First-principles data

formula & symmetry & method & near-Fermi-level density of states (DOS, window half-width ≈ 0.2 eV) [states/eV per atom] & Hill-averaged shear modulus G$_H$ [GPa] & Young's modulus (Voigt–Reuss–Hill average) [GPa] & ħω_p (directional average) [eV] & directionally averaged resistivity–mean free path product [10⁻¹⁶ Ω m²] & Poisson's ratio from the Hill-averaged bulk and shear moduli \\
\hline
TiNbRu$_3$Al & Amm2, #38 & DFT-PBEsol & 0.208 & 119.6 & 307.7 & 3.376 & 24.55 & 0.286 \\